DFT-PBEsol gives CrZnSF5 (P1) a highest spin magnetic moment among all atomic sites of 2.487 μ_B.
DFT-PBEsol predicts that the (100) surface of NpAsTe (P4/nmm) (8.1 Å film) (remark: doubtful: the result may have an error that comes from the set-up or the analysis) has a highest spin magnetic moment among all atomic sites of 3.622 μ_B.
DFT (LDA) gives the (010) surface of Sr6N2OF3 (C2/m) (11.1 Å film) (remark: doubtful: it includes the strain energy of another functional's geometry) an E_surf of 0.89 J/m2.
r2SCAN+rVV10 predicts that the (110) surface of Hf3Au5 (P4/mmm) (9.9 Å film) has a DOS within ~0.2 eV of E_F of 0.426 states/eV per atom.
DFT (r2SCAN) gives the (10-10) surface of Mg4Pt2PdAu (R-3m) (6.5 Å film) a calculated E_g of 0.00 eV.
r2SCAN+rVV10 predicts that haradaite (SrVSi2O7) has a highest spin magnetic moment among all atomic sites of 0.781 μ_B.
TM gives the (101) surface of TiNiCu2 (P4/nmm) (8.8 Å film) (remark: doubtful: it includes the strain energy of another functional's geometry) an E_surf of 2.70 J/m2.
DFT-PBEsol predicts that the (010) surface of Ga2AlB2P5 (Cm) (5.3 Å film) has a vacuum work function of 5.40 eV.
DFT (r2SCAN) predicts that the Sc_Rh⁰ defect (site 2 of 2) in LaSc5Rh4 (P4/mmm) (40-atom cell) has a DOS within ~0.4 eV of E_F of 0.681 states/eV per atom.
DFT (r2SCAN) gives the (010) surface of Cd2Zn3S4Se (Imm2) (7.9 Å film) an E_surf of 0.46 J/m2.
optB88-vdW gives the (001) surface of Hf5Ru6Sn (Immm) (6.8 Å film) (remark: doubtful: it includes the strain energy of another functional's geometry) an E_surf of 2.73 J/m2.
DFT (r2SCAN) predicts that the (110) surface of GaSn2Bi (I-42d) (6.8 Å film) (remark: doubtful) has a vacuum work function of 4.36 eV.
DFT (r2SCAN) gives the (001) surface of MgSi2O5 (Cmcm) (19.2 Å film) an ionization energy of 7.60 eV.
rVV10 predicts that Pd3Ag (Pm-3m) has a DOS within ~0.2 eV of E_F of 1.049 states/eV per atom.
DFT (LDA) gives a two-dimensional structure of boron monoselenide (P-3m1) (2 layers) an ionization energy of 5.22 eV.
vdW-DF3-opt1 predicts that the As_Al⁰ defect (site 2 of 5) in In2Al5As6Sb (Cm) (42-atom cell, from the pure elements) (remark: doubtful: it includes the strain energy of another functional's geometry) has a ΔE_f of 2.22 eV.